{"formula": "Ba2Ti3Se8", "sg": "C2/m", "xc": "r2SCAN+rVV10", "average volume per atom [Å3/atom]": 28.0}
{"formula": "orthorhombic thallium magnesium chloride (TlMgCl₃)", "sg": "Pnma, #62", "xc": "r2SCAN+rVV10", "average volume per atom [Å3/atom]": 24.2}
{"formula": "monoclinic Ca2 Na3 Te6 U1", "sg": "C2/m, #12", "xc": "r2SCAN+rVV10", "average volume per atom [Å3/atom]": 31.7}
{"formula": "triclinic I3 Tl1 Zn1", "sg": "P1, #1", "xc": "r2SCAN+rVV10", "average volume per atom [Å3/atom]": 39.4}
{"formula": "orthorhombic Co3 Ga2 Mn1", "sg": "Cmmm, #65", "xc": "r2SCAN", "average volume per atom [Å3/atom]": 11.8}
{"formula": "orthorhombic Ba1 Pb1 Sr1", "sg": "Pnma, #62", "xc": "r2SCAN", "average volume per atom [Å3/atom]": 42.4}
{"formula": "monoclinic B1 Ga2 Ir2 Sr2", "sg": "C2/m, #12", "xc": "r2SCAN", "average volume per atom [Å3/atom]": 21.0}
{"formula": "monoclinic H1 O3 P1", "sg": "P2₁/c, #14", "xc": "r2SCAN+rVV10", "average volume per atom [Å3/atom]": 11.0}